1. Ni₆V₂O₉ in P3̄1c, #163: HSE06 formation energy -1.82 eV/atom
2. Ti₄WGe₅Sb₅ in P4/n, #85: r2SCAN formation energy -0.34 eV/atom
3. Cs₃Sc₈Zr₄O₈N₈ in Cm, #8: r2SCAN+rVV10 formation energy -2.66 eV/atom
4. YTc₂ in Fd3̄m, #227: r2SCAN formation energy -0.14 eV/atom
5. CsMo₆S₁₂ in P1̄, #2: r2SCAN formation energy -0.93 eV/atom
6. orthorhombic yttrium tungstate: r2SCAN formation energy -2.85 eV/atom; vs experiment: formation enthalpy -4740 kJ/mol
7. Gd2CrMo2O12 in Pba2: r2SCAN formation energy -2.61 eV/atom
8. Cu₂PdAuO₄ in Pnnm, #58: r2SCAN formation energy -0.53 eV/atom
9. ScPt₅Te₂ in I4/mmm, #139: r2SCAN formation energy -0.77 eV/atom
10. ThNiGe in P63/mmc: r2SCAN formation energy -0.81 eV/atom
11. low-temperature 4H-strontium manganite: r2SCAN+U formation energy -2.55 eV/atom
12. K₃Sc₄Te₈ in P6₃/mmc, #194: r2SCAN+rVV10 formation energy -1.40 eV/atom
13. Ca5Cd4O8(OH)F in P-3m1: HSE06+D3 formation energy -2.27 eV/atom
14. Rb₃V₅O₁₄ in P31m, #157: r2SCAN formation energy -2.55 eV/atom
15. BaPtAs₂ in Cmcm, #63: r2SCAN formation energy -0.97 eV/atom
16. ScHf₉N₁₂ in C2/m, #12: r2SCAN formation energy -1.91 eV/atom